[PBEsol ΔSCF on r²SCAN+rVV10 geometries] bare RuAl (110) substrate, surface Ru atom (bonded to 6 Al and 4 Ru, and to 3 C of the adsorbate; 0.3 Å above the adsorbate-free surface's top heavy atom) beside reacted thiophene (rearranged), coverage 1.00 per nm² (remark: its lab check passed, but had no case like this; other products may be lower): Ru 3d5/2 BE shift from the substrate signal = 0.53 eV